Relaxed structures from a DFT study of Cl substituting for Si at the coincidence interface of Si-terminated NiSi2(111) with Si-terminated 3C-SiC(111)

They can include metastable forms and reference structures, such as a clean host or a free molecule. Learned potentials proposed many of the starting structures, and made any amorphous part.

A slab (C52ClNi36Si123, net moment 11.8 μB), relaxed in r2SCAN with the first 53 atoms held:
212
Lattice="11.424 0 0 -5.712 9.8935 0 0 0 33.66" pbc="T T F"
Si -5.708 9.89 13.763
Si 3.042 0.821 14.028
Si 6.178 1.5 14.024
Si 9.194 2.215 14.028
Si 0.776 2.957 14.002
Si 3.931 3.791 14.024
Si 7.038 4.592 14.024
Si 4.911 6.846 14.028
Si -3.531 7.741 14.002
Si 2.766 9.078 14.002
Si -1.379 5.365 14.056
Si 1.758 6.009 14.056
Si -0.368 8.403 14.056
C 9.785 0.465 14.499
C 1.231 1.185 14.499
C 6.131 8.232 14.499
C -1.005 3.548 14.603
C 2.133 4.172 14.607
C -3.157 5.958 14.607
C 0.004 6.592 14.64
C 3.144 7.24 14.603
C -2.128 8.987 14.603
C 1.035 9.646 14.607
C 4.431 2.074 14.676
C 7.415 2.792 14.676
C 5.301 5.017 14.676
Si 5.716 3.294 16.214
Si -5.708 9.89 16.165
Si -1.512 3.404 16.433
Si 1.989 3.573 16.428
Si -3.604 6.382 16.428
Si 3.522 6.873 16.433
Si -1.999 9.499 16.433
Si 1.626 9.821 16.428
Si 0.004 6.592 16.542
Ni 3.898 2.085 16.847
Ni 7.672 2.324 16.847
Ni 5.577 5.473 16.847
Ni 0.246 2.234 17.307
Ni -3.891 8.561 17.307
Ni 3.656 8.981 17.307
Ni -1.802 5.4 17.468
Ni 1.938 5.625 17.468
Ni -0.126 8.751 17.468
Si 2.005 0.93 17.752
Si 5.745 1.109 17.826
Si 9.618 1.262 17.752
Si 3.809 4.361 17.826
Si 7.593 4.412 17.826
Si 5.524 7.69 17.752
Si 0.129 4.414 18.026
Si -1.945 7.572 18.026
Si 1.827 7.79 18.026
Cl -3.497 7.597 4.43
Si 3.085 0.761 6.502
Si 6.155 1.519 6.521
Si 9.225 2.283 6.505
Si 0.88 3.049 6.5
Si 3.958 3.8 6.52
Si 7.033 4.561 6.518
Si -1.315 5.331 6.5
Si 1.758 6.08 6.501
Si 4.836 6.838 6.502
Si -3.505 7.606 6.501
Si -0.428 8.366 6.5
Si 2.634 9.124 6.5
Si -5.709 9.89 6.495
C 9.666 0.5 7.079
C 1.321 1.27 7.076
C 4.398 2.025 7.111
C 7.473 2.787 7.111
C -0.88 3.556 7.084
C 2.197 4.31 7.102
C 5.276 5.068 7.109
C -3.073 5.848 7.096
C 0.005 6.592 7.096
C 3.076 7.347 7.084
C 6.173 8.108 7.073
C -2.195 8.865 7.078
C 0.882 9.634 7.103
Si 9.664 0.497 8.98
Si 1.319 1.273 8.979
Si 4.395 2.027 9.013
Si 7.473 2.784 9.014
Si -0.883 3.557 8.986
Si 2.193 4.313 9.007
Si 5.278 5.071 9.013
Si -3.065 5.836 9.004
Si 0.004 6.592 9.003
Si 3.075 7.342 8.986
Si 6.163 8.113 8.977
Si -2.182 8.877 8.983
Si 0.883 9.628 9.007
C 4.838 0.247 9.612
C 7.911 1 9.61
C -0.452 1.784 9.562
C 2.631 2.541 9.609
C 5.716 3.294 9.624
C 8.79 4.061 9.611
C 0.433 4.82 9.614
C 3.516 5.575 9.614
C 6.605 6.342 9.609
C -1.745 7.107 9.614
C 1.325 7.85 9.614
C 4.398 8.602 9.56
C -3.933 9.391 9.562
Si -0.465 1.776 11.446
Si 4.41 8.594 11.446
Si -3.933 9.406 11.446
Si 4.837 0.254 11.516
Si 7.914 0.986 11.508
Si 2.618 2.544 11.508
Si 5.716 3.294 11.523
Si 8.787 4.055 11.516
Si 0.421 4.815 11.52
Si 3.522 5.574 11.517
Si 6.615 6.352 11.508
Si -1.744 7.12 11.519
Si 1.334 7.842 11.52
C -5.708 9.89 11.931
C 3.082 0.79 12.11
C 6.153 1.511 12.127
C 9.201 2.266 12.109
C 0.831 3.031 12.098
C 3.953 3.806 12.127
C 7.04 4.565 12.127
C -1.336 5.341 12.144
C 1.758 6.057 12.144
C 4.864 6.827 12.11
C -3.494 7.656 12.098
C -0.41 8.378 12.144
C 2.675 9.089 12.098
Si 3.836 2.171 19.27
Si 7.633 2.231 19.261
Si 5.683 5.488 19.272
Si 0.057 2.209 19.525
Si -3.816 8.747 19.528
Si 3.785 8.828 19.524
Si -1.873 5.473 19.665
Si 1.92 5.53 19.667
Si -0.028 8.784 19.665
Ni 1.983 1.082 20.194
Ni 5.749 1.164 20.187
Ni 9.502 1.175 20.174
Ni 3.852 4.34 20.197
Ni 7.552 4.386 20.186
Ni 5.663 7.638 20.194
Ni 0.035 4.372 20.398
Ni -1.934 7.68 20.402
Ni 1.917 7.736 20.397
Si 0.001 0.002 20.914
Si 3.847 0.019 21.033
Si 7.631 0.063 21.026
Si 1.955 3.261 21.042
Si 9.493 3.315 21.028
Si 3.81 6.558 21.044
Si 7.564 6.569 21.028
Si 5.716 3.298 21.065
Si 0.007 6.595 21.107
Si 1.948 1.102 22.55
Si 9.506 1.13 22.526
Si 5.707 7.662 22.549
Si 5.727 1.139 22.554
Si 3.843 4.369 22.574
Si 7.583 4.389 22.552
Si 0.013 4.392 22.68
Si -1.907 7.694 22.687
Si 1.912 7.708 22.68
Ni -0.002 0.005 23.229
Ni 3.842 0.027 23.344
Ni 7.622 0.039 23.349
Ni 9.495 3.308 23.345
Ni 7.592 6.571 23.345
Ni 1.938 3.285 23.37
Ni 5.72 3.298 23.419
Ni 0.012 6.595 23.403
Ni 3.818 6.568 23.364
Si -0.003 2.193 24.1
Si -3.795 8.793 24.091
Si 3.817 8.801 24.099
Si 3.822 2.18 24.212
Si 7.62 2.209 24.188
Si -1.915 5.517 24.165
Si 1.902 5.491 24.186
Si 5.726 5.499 24.21
Si -0.001 8.802 24.166
Si 11.414 0.011 25.638
Si 7.627 0.028 25.717
Si 1.931 3.298 25.738
Si 9.507 3.29 25.715
Si 3.819 6.576 25.736
Si 5.715 3.301 25.773
Si -3.775 6.606 25.785
Si -0.035 6.621 25.825
Si -1.887 9.864 25.788
Ni -3.867 8.834 26.307
Ni 0.004 2.197 26.376
Ni -1.904 5.433 26.389
Ni 1.926 5.484 26.442
Ni 0.068 8.835 26.391
Ni 3.818 8.794 26.375
Ni 3.814 2.216 26.477
Ni 7.62 2.204 26.478
Ni 5.701 5.489 26.475
Si 1.91 1.066 27.107
Si 9.538 1.093 27.09
Si -0.009 4.407 27.116
Si 1.897 7.698 27.119
Si 5.745 7.711 27.104
Si 5.703 1.079 27.17
Si 3.811 4.399 27.167
Si 7.633 4.427 27.172

A slab (C52ClNi36Si123, net moment 12.8 μB), relaxed in r2SCAN with the first 53 atoms held:
212
Lattice="11.424 0 0 -5.712 9.8935 0 0 0 33.66" pbc="T T F"
Si -5.708 9.89 13.763
Si 3.042 0.821 14.028
Si 6.178 1.5 14.024
Si 9.194 2.215 14.028
Si 0.776 2.957 14.002
Si 3.931 3.791 14.024
Si 7.038 4.592 14.024
Si 4.911 6.846 14.028
Si -3.531 7.741 14.002
Si 2.766 9.078 14.002
Si -1.379 5.365 14.056
Si 1.758 6.009 14.056
Si -0.368 8.403 14.056
C 9.785 0.465 14.499
C 1.231 1.185 14.499
C 6.131 8.232 14.499
C -1.005 3.548 14.603
C 2.133 4.172 14.607
C -3.157 5.958 14.607
C 0.004 6.592 14.64
C 3.144 7.24 14.603
C -2.128 8.987 14.603
C 1.035 9.646 14.607
C 4.431 2.074 14.676
C 7.415 2.792 14.676
C 5.301 5.017 14.676
Si 5.716 3.294 16.214
Si -5.708 9.89 16.165
Si -1.512 3.404 16.433
Si 1.989 3.573 16.428
Si -3.604 6.382 16.428
Si 3.522 6.873 16.433
Si -1.999 9.499 16.433
Si 1.626 9.821 16.428
Si 0.004 6.592 16.542
Ni 3.898 2.085 16.847
Ni 7.672 2.324 16.847
Ni 5.577 5.473 16.847
Ni 0.246 2.234 17.307
Ni -3.891 8.561 17.307
Ni 3.656 8.981 17.307
Ni -1.802 5.4 17.468
Ni 1.938 5.625 17.468
Ni -0.126 8.751 17.468
Si 2.005 0.93 17.752
Si 5.745 1.109 17.826
Si 9.618 1.262 17.752
Si 3.809 4.361 17.826
Si 7.593 4.412 17.826
Si 5.524 7.69 17.752
Si 0.129 4.414 18.026
Si -1.945 7.572 18.026
Si 1.827 7.79 18.026
Si 3.086 0.76 6.503
Si 6.155 1.518 6.52
Si 9.225 2.283 6.504
Si 0.881 3.048 6.499
Si 3.958 3.802 6.52
Si 7.034 4.563 6.519
Si -1.317 5.331 6.5
Si 1.756 6.08 6.5
Si 4.836 6.839 6.504
Si -3.505 7.605 6.499
Si -0.429 8.366 6.5
Si 2.635 9.124 6.499
Si -5.708 9.89 6.496
C 9.666 0.502 7.077
C 1.322 1.27 7.077
C 4.398 2.026 7.109
C 7.472 2.787 7.109
C -0.879 3.556 7.082
C 2.197 4.31 7.101
C 5.277 5.069 7.109
C -3.07 5.833 7.101
C 0.004 6.592 7.097
C 3.074 7.346 7.082
C 6.159 8.112 7.077
C -2.185 8.875 7.082
C 0.883 9.633 7.101
Si 9.664 0.497 8.979
Si 1.319 1.273 8.979
Si 4.395 2.027 9.013
Si 7.473 2.785 9.013
Si -0.882 3.557 8.985
Si 2.193 4.313 9.006
Si 5.278 5.071 9.013
Si -3.065 5.835 9.006
Si 0.004 6.592 9.003
Si 3.075 7.342 8.985
Si 6.164 8.113 8.979
Si -2.182 8.877 8.985
Si 0.883 9.628 9.006
C 4.84 0.249 9.614
C 7.911 1 9.608
C -0.452 1.783 9.561
C 2.631 2.541 9.608
C 5.716 3.294 9.624
C 8.791 4.059 9.614
C 0.433 4.82 9.614
C 3.516 5.576 9.614
C 6.605 6.342 9.608
C -1.746 7.107 9.614
C 1.324 7.85 9.614
C 4.396 8.602 9.561
C -3.933 9.391 9.561
Si -0.465 1.776 11.446
Si 4.409 8.594 11.446
Si -3.933 9.406 11.446
Si 4.838 0.255 11.516
Si 7.914 0.987 11.508
Si 2.618 2.544 11.508
Si 5.716 3.294 11.522
Si 8.787 4.054 11.516
Si 0.42 4.815 11.519
Si 3.522 5.575 11.517
Si 6.615 6.352 11.508
Si -1.744 7.12 11.519
Si 1.334 7.842 11.519
C -5.708 9.89 11.931
C 3.082 0.79 12.11
C 6.154 1.512 12.127
C 9.201 2.266 12.11
C 0.831 3.031 12.098
C 3.953 3.806 12.127
C 7.04 4.565 12.127
C -1.336 5.341 12.144
C 1.757 6.057 12.144
C 4.864 6.827 12.11
C -3.494 7.656 12.098
C -0.41 8.378 12.144
C 2.674 9.089 12.098
Si 3.838 2.167 19.27
Si 7.636 2.23 19.268
Si 5.681 5.486 19.261
Si 0.053 2.198 19.526
Si -3.818 8.738 19.527
Si 3.782 8.824 19.526
Si -1.878 5.462 19.666
Si 1.918 5.524 19.666
Si -0.028 8.776 19.666
Ni 1.986 1.072 20.193
Ni 5.752 1.159 20.184
Ni 9.502 1.166 20.191
Ni 3.855 4.336 20.184
Ni 7.539 4.391 20.201
Ni 5.661 7.626 20.193
Ni 0.036 4.364 20.391
Ni -1.935 7.666 20.398
Ni 1.914 7.726 20.4
Si 5.717 9.882 20.913
Si 3.852 0.009 21.022
Si 7.63 0.052 21.035
Si 1.96 3.254 21.024
Si 9.486 3.314 21.022
Si 3.811 6.55 21.042
Si 7.562 6.575 21.05
Si 5.705 3.288 21.07
Si 0.006 6.585 21.11
Si 1.953 1.088 22.546
Si 9.508 1.12 22.542
Si 5.703 7.655 22.549
Si 5.737 1.13 22.55
Si 3.84 4.359 22.551
Si 7.559 4.389 22.571
Si 0.012 4.375 22.669
Si -1.91 7.678 22.68
Si 1.924 7.694 22.685
Ni 5.717 9.877 23.22
Ni 3.863 0.003 23.322
Ni 1.945 3.28 23.339
Ni 9.481 3.31 23.332
Ni 7.629 0.023 23.37
Ni 5.686 3.274 23.443
Ni 0.013 6.577 23.419
Ni 3.82 6.552 23.369
Ni 7.593 6.597 23.396
Si 0.005 2.179 24.062
Si 3.838 8.791 24.114
Si 3.78 2.162 24.245
Si 7.607 2.203 24.18
Si -1.921 5.494 24.161
Si 1.919 5.451 24.183
Si 5.71 5.478 24.191
Si -3.8 8.838 24.153
Si 0.025 8.792 24.167
Si 0.009 0.014 25.663
Si 7.625 0.006 25.74
Si 1.905 3.267 25.74
Si 9.466 3.313 25.7
Si 3.817 6.567 25.738
Si -1.823 9.858 25.664
Si 5.664 3.259 25.805
Si -3.819 6.619 25.772
Si 0.009 6.576 25.773
Ni -0.07 2.225 26.268
Ni -1.916 5.497 26.432
Ni 1.915 5.488 26.448
Ni -3.768 8.848 26.428
Ni 0.035 8.773 26.448
Ni 3.813 8.778 26.373
Ni 3.775 2.115 26.543
Ni 7.601 2.192 26.46
Ni 5.71 5.479 26.464
Si 9.557 1.1 27.098
Si -0.003 4.341 27.113
Si 7.619 4.386 27.148
Si 1.937 7.681 27.126
Si 5.717 7.716 27.13
Si 5.744 1.065 27.201
Si 3.789 4.368 27.188
Si -1.885 7.683 27.156
Cl 2.388 0.792 28.039
